DFT results

DD-PBE0 run on N_O defect in amorphous InGaZnO4, at an O site originally bonded to Ga at 1.83 Å, Ga at 1.85 Å, Zn at 1.96 Å (remark: a learned potential made the glass; not checked against measurements, and a related check on crystals missed; a single hole may be bound too weakly; one site in one model) finished: effective correlation energy U = 0.85 eV